Computed values

| formula | system | theory | min. Ru-Ru bond distance [Å] | maximum Ru–Ru bond length [Å] | Ru–O(ads) bond length [Å] |
|---|---|---|---|---|---|
| clean (0001) surface of ruthenium | surface Ru atom (bonded to 9 Ru, and to O of the adsorbate; level with the adsorbate-free surface's top heavy atom) beside intact adsorbed tBuCOOH, coverage 0.99 per nm² | r²SCAN+rVV10 | 2.60 | 2.73 | 2.13 |